orthorhombic Cr1 Nb5 (Cmmm, no. 65) (pressurized to 15 GPa) was studied in r²SCAN, where its density of states within about 0.2 eV of the Fermi level equals 1.126 states/eV per atom.
tetragonal Cu1 Ni1 Zr4 (P4/mmm, no. 123) was studied in HSE06, where its density of states within about 0.2 eV of the Fermi level equals 0.473 states/eV per atom, its shear modulus (Hill average) equals 50.29 GPa, its Young's modulus (Hill average) equals 132.0 GPa, its elastic constant C11 equals 206.4 GPa, its elastic constant C12 equals 59.20 GPa and its elastic constant C13 equals 91.80 GPa.
Within LDA, rhombohedral Cd4 Sn1 Te5 (R3̄m, no. 166) is found to have a density of states within about 0.2 eV of the Fermi level of 0.234 states/eV per atom.
monoclinic In5 Zn1 (C2/m, no. 12) was studied in PBEsol, where its density of states within about 0.2 eV of the Fermi level equals 0.389 states/eV per atom, its Drude plasma energy (mean over directions) equals 9.896 eV and its resistivity times mean free path, ρλ (mean over directions) equals 7.742 10⁻¹⁶ Ω m².
rhombohedral In1 S1 Sc2 (R3m, no. 160) was studied in PBEsol, where its density of states within about 0.2 eV of the Fermi level equals 0.541 states/eV per atom, its shear modulus (Hill average) equals 47.18 GPa, its Young's modulus (Hill average) equals 118.5 GPa, its elastic constant C11 equals 133.7 GPa, its elastic constant C12 equals 44.26 GPa and its elastic constant C13 equals 56.44 GPa.
ZrNiCu4 (F-43m) (on the lattice of ZrAuCu4) was studied in PBEsol, where its density of states within about 0.2 eV of the Fermi level equals 0.466 states/eV per atom.
TiNiCu2 (P4/nmm) was studied in PBEsol, where its density of states within about 0.2 eV of the Fermi level equals 0.497 states/eV per atom, its shear modulus (Hill average) equals 46.59 GPa, its Young's modulus (Hill average) equals 128.1 GPa, its elastic constant C11 equals 194.2 GPa, its elastic constant C12 equals 185.7 GPa and its elastic constant C13 equals 120.2 GPa.
orthorhombic As2 Mo1 Nb1 (Imm2, no. 44) was studied in LDA, where its density of states within about 0.2 eV of the Fermi level equals 0.425 states/eV per atom and its mean Fermi velocity equals 4.219 10⁵ m/s.
ZrTaAl4 (F-43m) was studied in HISS, where its density of states within about 0.2 eV of the Fermi level equals 0.394 states/eV per atom.
Within r2SCAN-L, cubic Ag4 Ca1 Cd1 (F4̄3m, no. 216) is found to have a density of states within about 0.2 eV of the Fermi level of 0.479 states/eV per atom.
tetragonal Au1 V4 (I4/m, no. 87) (lattice fixed to that of Ta₄Au) was studied in r2SCAN+SOC, where its density of states within about 0.2 eV of the Fermi level equals 1.227 states/eV per atom.
Within rev-vdW-DF2, monoclinic Ag6 Zn1 (C2/m, no. 12) is found to have a density of states within about 0.2 eV of the Fermi level of 0.281 states/eV per atom.
tetragonal In1 Mg2 Y3 (P4/mmm, no. 123) was studied in LDA, where its density of states within about 0.2 eV of the Fermi level equals 1.076 states/eV per atom.
Within r2SCAN+rVV10, tetragonal Al1 Fe2 (I4/mcm, no. 140) is found to have a density of states within about 0.2 eV of the Fermi level of 0.404 states/eV per atom, a spin polarisation near the Fermi level of -47.77 % and a largest spin moment on one atom of 2.692 μB.
tetragonal Fe3 Si2 W1 (P4/mmm, no. 123) ([100] axis strained uniaxially by +1.5%) was studied in LDA, where its density of states within about 0.2 eV of the Fermi level equals 0.517 states/eV per atom.
orthorhombic N2 Sc2 Ti1 (Immm, no. 71) was studied in r²SCAN, where its density of states within about 0.2 eV of the Fermi level equals 0.583 states/eV per atom, its Drude plasma energy (mean over directions) equals 3.984 eV and its resistivity times mean free path, ρλ (mean over directions) equals 12.42 10⁻¹⁶ Ω m².
Within PBEsol, CaAuSi3 (I4mm) is found to have a density of states within about 0.2 eV of the Fermi level of 0.267 states/eV per atom, a Drude plasma energy (mean over directions) of 5.450 eV, a Drude plasma energy (in the basal plane) of 6.325 eV, a resistivity times mean free path, ρλ (mean over directions) of 15.42 10⁻¹⁶ Ω m² and a resistivity times mean free path, ρλ (in the basal plane) of 11.77 10⁻¹⁶ Ω m².
Within mBEEF, MoPtSe4 (P-6m2) is found to have a density of states within about 0.2 eV of the Fermi level of 0.508 states/eV per atom.
rhombohedral Mo2 N3 Ta1 (R32, no. 155) was studied in r²SCAN, where its density of states within about 0.2 eV of the Fermi level equals 0.507 states/eV per atom, its Drude plasma energy (mean over directions) equals 5.784 eV, its Drude plasma energy (in the basal plane) equals 5.516 eV, its Drude plasma energy (along c) equals 6.287 eV, its resistivity times mean free path, ρλ (mean over directions) equals 7.689 10⁻¹⁶ Ω m² and its resistivity times mean free path, ρλ (in the basal plane) equals 8.237 10⁻¹⁶ Ω m².
tetragonal Al2 Mn1 Tl1 (I4/mmm, no. 139) was studied in PBEsol (remark: not the ground state), where its density of states within about 0.2 eV of the Fermi level equals 0.431 states/eV per atom, its mean Fermi velocity equals 4.396 10⁵ m/s, its spin polarisation near the Fermi level equals 20.39 %, its shear modulus (Hill average) equals 27.79 GPa, its Young's modulus (Hill average) equals 74.49 GPa and its elastic constant C11 equals 126.9 GPa.
Within r²SCAN, orthorhombic In1 Sc2 Zn1 (Cmcm, no. 63) (remark: doubtful: the cells may differ in a second way, such as a distortion that only some of them made, so their differences needn't come from the stated change) is found to have a density of states within about 0.2 eV of the Fermi level of 0.704 states/eV per atom.
Within r²SCAN, hexagonal TiC (titanium monocarbide) (P6/mmm, no. 191) (lattice fixed to that of TiO) is found to have a density of states within about 0.2 eV of the Fermi level of 0.643 states/eV per atom, a Drude plasma energy (mean over directions) of 5.343 eV, a Drude plasma energy (in the basal plane) of 4.554 eV, a Drude plasma energy (along c) of 6.645 eV, a resistivity times mean free path, ρλ (mean over directions) of 8.014 10⁻¹⁶ Ω m² and a resistivity times mean free path, ρλ (in the basal plane) of 11.40 10⁻¹⁶ Ω m².
tetragonal Hf2 Sb3 Sn1 (P4̄m2, no. 115) ((100) in-plane biaxial strain of +2.25%) was studied in WC, where its density of states within about 0.2 eV of the Fermi level equals 0.383 states/eV per atom.
Within HSE06, D019 YMg₃ is found to have a density of states within about 0.2 eV of the Fermi level of 0.584 states/eV per atom.